Computed values

At the r2SCAN+rVV10 level, a surface Ir atom (bonded to 9 Ir, and to N of the adsorbate; 1.1 Å below the adsorbate-free surface's top heavy atom) beside reacted N2O (split into N2 (on Ir) and O (on Ir)) on Ir(111) surface with a 1/4 ML (2×2) oxygen overlayer in fcc hollow sites (coverage 0.98 × 10¹⁴ cm⁻²) (remark: other products may be lower) shows a shortest bond length Ir-Ir of 2.71 Å, a longest bond length Ir-Ir of 2.78 Å and a bond length Ir-N (to the adsorbate) of 1.94 Å.